DFT results

r2SCAN run on SnTi₉Si₂C₆ in P-3m1 finished: total magnetic moment per atom = 0.00 Bohr magnetons per atom
r²SCAN+rVV10 run on CoZn₃Te₅ in Pmma finished: theoretical density = 6.32 g/cm3, decomposition energy (negative if stable) = 112 meV per atom, cohesive energy = 2.81 eV atom⁻¹, DOS at the Fermi level = 0.23 per eV per atom
r2SCAN run on Co4Pd6Pt4Be in I4/mmm finished: rigidity modulus = 73 GPa, E = 195 GPa
r²SCAN+rVV10 run on MoNSeO₇ in P2₁/c finished: theoretical density = 3.55 g/cm3, decomposition energy (negative if stable) = 18 meV per atom, cohesive energy = 4.46 eV atom⁻¹
r2SCAN run on PtCs₂ in P-3m1, (0001) facet finished: ionization energy = 2.14 eV
r2SCAN run on RuZn₃O₅ in Pnma finished: total magnetic moment per atom = 0.00 Bohr magnetons per atom
PBEsol+DMFT at 600 K with a fixed double counting, paramagnetic run on GaMn₂C MAX phase in P6₃/mmc, double counting: fixed, bands: pbesol, kelvin: 600 finished: PM-state E_gap (DMFT) = 0.0 eV, DMFT mass enhancement 1/Z = 4.17, γ per formula unit (DMFT) = 102.3 mJ/(mol K²), local magnetic moment at long times in dynamical mean-field theory = 1.64 μB, instantaneous on-site magnetic moment m_inst (DMFT) = 2.46 μB
r2SCAN run on Mo2O3 in P4/mbm finished: volume = 13.4 Å³/atom